Computed values

In2SnB6O12 (R-3); r2SCAN; volume: 12.2 Å³ per atom
Cu$_{27}$Se$_{16}$ (Pm); r2SCAN; net moment: 0.00 μB per atom